DFT results

Q: What does rev-vdW-DF2//r2SCAN+rVV10 give for trichloro(propyl)silane adsorbed on amorphous Si3N4 surface with 4.3 NH2 nm⁻² and 4.3 NH nm⁻² (1.16 nm² cell) (remark: not checked against measurements; one patch of a glass that a learned potential made; the slab has a lower form)?
A: The molecular adsorption energy (negative if bound) is -0.61 eV.

Q: What does HSE06-D3(BJ)//r2SCAN+rVV10 give for WF6 adsorbed on a full inhibitor layer of bis(dimethylamino)dimethylsilane (bound by SiMe2(NMe2)2 + H* → SiC4H12N* + C2H7N; 2.1 per nm²) on a-SiO2 with a surface OH coverage of 4.1 per nm² (1.45 nm² cell) (remark: not checked against measurements; one patch of a glass that a learned potential made; the slab has a lower form)?
A: The molecular adsorption energy (negative if bound) is -0.46 eV.

Q: What does RPBE//r2SCAN+rVV10 give for MoOCl4 adsorbed on Ru(0001), with a quarter layer of O in hcp hollows (2×2) (1.01 nm² cell) (remark: not checked against measurements)?
A: The molecular adsorption energy (negative if bound) is -0.82 eV.

Q: What does r2SCAN+rVV10 give for HfCl4 adsorbed on a full inhibitor layer of butanoic acid (bound by nPrCOOH → C4H7O* + O* + ½ H2; 4.0 per nm²) on bare W(110) (1.48 nm² cell) (remark: not checked against measurements)?
A: The molecular adsorption energy (negative if bound) is -1.37 eV.